DFT results

formula & case & method & remark & turning-point distance for a collision energy of 1000 eV [Å] & turning-point distance for a collision energy of 3000 eV [Å] \\
\hline
free pair of neutral zirconium and silver atoms & lowest electronic state found, head-on collision, by centre-of-mass energy & scalar-relativistic LDA & not checked against measurements & 0.684 & 0.4836 \\